First-principles data

formula	case	method	remark	result
HCN* → CH* + N* on Ru(0001) precovered with 7.9 F/nm²	periodic surface cell of 1.02 square nanometres	harmonic transition-state theory on optB88-vdW//rev-vdW-DF2	the same calculation in rev-vdW-DF2 missed its lab check on clean surfaces' barriers; the layer rearranges into a higher form than its reference, and a lower one may exist; the barrier may be too low, as DFT didn't follow the whole path	lg(k_fwd/s⁻¹) at 200 °C 3.3; lg(k_fwd/s⁻¹) at 300 °C 4.9; lg(k_fwd/s⁻¹) at 400 °C 6.1; log10(k_rev/s⁻¹) at 300 °C, per site at unit coverages -5.3
reaction Mo((CH3)3CN)2(N(CH3)2)2* + O* → Mo((CH3)3CN)2(CH3NCH2)(N(CH3)2)* + OH* on Mo(321)	-	harmonic transition-state theory on rev-vdW-DF2	this method missed its lab check on barriers; only an estimate, as no saddle converged	log10 of the forward rate constant in site⁻¹ s⁻¹ at 200 °C and unit coverages 2.1; log10 of the forward rate constant in site⁻¹ s⁻¹ at 300 °C and unit coverages 3.8; log10 of the forward rate constant in site⁻¹ s⁻¹ at 400 °C and unit coverages 5.0; log10(k_rev/s⁻¹) at 300 °C, per site at unit coverages -2.3